Calculated properties

* gas-phase reaction AlMe3 + HF → AlMe2F + CH4: PBE0-D3(BJ) absolute value of the TS imaginary frequency 324 cm^-1, F-H distance of the breaking bond at the TS 1.021 Å, Al-C distance of the breaking bond at the TS 2.062 Å, forming C-H bond length in the transition state 1.657 Å, forming Al-F bond length in the transition state 2.004 Å
* gas-phase reaction InMe2(NMe2) → InHMe2 + MeN=CH2: PBE0-D3(BJ) absolute value of the TS imaginary frequency 691 cm^-1, C-H distance of the breaking bond at the TS 1.702 Å, In-N distance of the breaking bond at the TS 2.329 Å, forming In-H bond length in the transition state 1.915 Å
* gas-phase reaction RuF5 + H2 → RuHF4 + HF: PBE0-D3(BJ) absolute value of the TS imaginary frequency 1237 cm^-1, TS H-H distance (bond cleaved) 1.001 Å, Ru-F distance of the breaking bond at the TS 2.001 Å, forming F-H bond length in the transition state 1.238 Å, forming Ru-H bond length in the transition state 1.787 Å
* gas-phase reaction HfCp(NMe2)3 + NH3 → HfCp(NH2)(NMe2)2 + HNMe2: PBE0-D3(BJ) absolute value of the TS imaginary frequency 1141 cm^-1, N-H distance of the breaking bond at the TS 1.254 Å, Hf-N distance of the breaking bond at the TS 2.340 Å, forming N-H bond length in the transition state 1.314 Å, forming Hf-N bond length in the transition state 2.339 Å
* gas-phase reaction Be(OtBu)2 → Be(OH)(OtBu) + Me2C=CH2: PBE0-D3(BJ) absolute value of the TS imaginary frequency 1691 cm^-1, C-H distance of the breaking bond at the TS 1.289 Å, O-C distance of the breaking bond at the TS 2.058 Å, forming O-H bond length in the transition state 1.357 Å
* gas-phase reaction Al(NEt2)3 → AlH(NEt2)2 + EtN=CHMe: PBE0-D3(BJ) absolute value of the TS imaginary frequency 555 cm^-1, C-H distance of the breaking bond at the TS 1.771 Å, Al-N distance of the breaking bond at the TS 1.971 Å, forming Al-H bond length in the transition state 1.720 Å
* the gas-phase reaction BiH2(NHtBu) → BiH2(NH2) + Me2C=CH2: PBE0-D3(BJ) absolute value of the TS imaginary frequency 1185 cm^-1, C-H distance of the breaking bond at the TS 1.661 Å, N-C distance of the breaking bond at the TS 1.556 Å, forming N-H bond length in the transition state 1.154 Å
* gas-phase reaction NbBr5 + NH3 → NbBr4(NH2) + HBr: PBE0-D3(BJ) absolute value of the TS imaginary frequency 364 cm^-1, N-H distance of the breaking bond at the TS 1.517 Å, Nb-Br distance of the breaking bond at the TS 3.521 Å, forming Br-H bond length in the transition state 1.552 Å, forming Nb-N bond length in the transition state 2.049 Å